DFT results

1. In4Ga2P3Sb3 (C2, no. 5), neutral P on the In site (site 2 of 2), 24-site supercell: DFT (r2SCAN) calculated gap between filled and empty levels 0.000 eV